Calculated properties

compound; space group; case; theory; remark; result; observed
D022 VAl3; I4/mmm; +3.6% biaxial strain in the (001) plane, other dimensions held; r²SCAN; -; "density of states within about 0.2 eV of the Fermi level 0.234 states/eV per atom; mean Fermi velocity 1.936 10⁵ m/s; energy relative to the unstrained cell 36.69 meV/atom; mean in-plane stress, positive in tension 10.46 GPa"; -
Ti2CN; Pmm2; -; r²SCAN; -; "density of states within about 0.2 eV of the Fermi level 0.638 states/eV per atom; mean Fermi velocity 2.537 10⁵ m/s"; -
Ag2PdAl; F-43m; -; PBEsol; doubtful; "density of states within about 0.2 eV of the Fermi level 0.316 states/eV per atom; mean Fermi velocity 11.53 10⁵ m/s; Drude plasma energy (mean over directions) 8.584 eV; resistivity times mean free path, ρλ (mean over directions) 7.858 10⁻¹⁶ Ω m²"; -
PbGe2C; P3m1; -1% biaxial strain parallel to (0001); optB88-vdW; -; "density of states within about 0.2 eV of the Fermi level 0.449 states/eV per atom; mean Fermi velocity 5.586 10⁵ m/s"; -
GeBiGaTe4; -; sheet; PBE; -; density of states within about 0.2 eV of the Fermi level 0.376 states/eV per atom; -
Hf2V; P-3m1; +2% biaxial strain parallel to (0001); PW91; -; density of states within about 0.2 eV of the Fermi level 1.046 states/eV per atom; -
Pb2HfNbO6; P4/mmm; under an applied pressure of 5 GPa; r²SCAN; -; density of states within about 0.2 eV of the Fermi level 0.360 states/eV per atom; -
rock-salt vanadium nitride; Fm-3m; -; r²SCAN; -; "density of states within about 0.2 eV of the Fermi level 0.842 states/eV per atom; mean Fermi velocity 4.417 10⁵ m/s"; -
gold dioxide; Fmmm; Fmmm form 1 as input geometry; r²SCAN; -; "density of states within about 0.2 eV of the Fermi level 0.758 states/eV per atom; mean Fermi velocity 2.522 10⁵ m/s"; -
LaRe2SiC; Cmcm; -; PBEsol; -; density of states within about 0.2 eV of the Fermi level 0.476 states/eV per atom; -
NiFePBr; -; 2D form, +1.6% in-plane uniaxial strain perpendicular to the shortest lattice vector, other dimensions fixed; r²SCAN; -; "density of states within about 0.2 eV of the Fermi level 0.545 states/eV per atom; energy relative to the unstrained cell 1.994 meV/atom; uniaxial stress, positive in tension 1.093 N/m"; -
gray tin (tin); -; -; LDA; -; "density of states within about 0.2 eV of the Fermi level 0.068 states/eV per atom; shear modulus (Hill average) 22.94 GPa; Young's modulus (Hill average) 58.79 GPa; elastic constant C11 66.29 GPa; elastic constant C12 34.12 GPa; elastic constant C44 29.10 GPa"; "C11 = 69 GPa (gray tin, 300 K), C12 = 29 GPa (diamond), C44 = 36.2 GPa (semiconducting form); Sn (I41/amd): Young's modulus = 49.9 GPa (cast); Sn (β (tetragonal), I41/amd): shear modulus = 20.6 GPa"